{"compound": "Bi2Sr2RbCs", "space_group": "No. 99", "method": "PBEsol", "Debye temperature from elastic constants [K]": 112.0}
{"compound": "Ba3OS2", "space_group": "No. 164", "method": "MS0", "volume per atom [Å³/atom]": 29}
{"compound": "In4LaCa", "space_group": "No. 44", "system": "uniaxial strain ∥ [100]: -2%", "method": "rVV10", "DOS within ~0.2 eV of EF [states/eV per atom]": 0.561}
{"compound": "ZrSnSi2O7", "space_group": "No. 5", "method": "LAK", "CBM effective mass [mₑ]": 1.25}